In2 Na1 Pa1 Se4 (space group P2/m, #10) | r2SCAN+rVV10 | In 5s orbital occupancy per atom: 1.8 | DOS-weighted average of E − E_VBM over occupied In 5s states: -3.43 eV | In 5p orbital occupancy per atom: 1.0 | Pa 6d orbital occupancy per atom: 2.8 | Pa 5f orbital occupancy per atom: 1.6 | DOS-weighted average of E − E_VBM over occupied Pa 5f states: -1.82 eV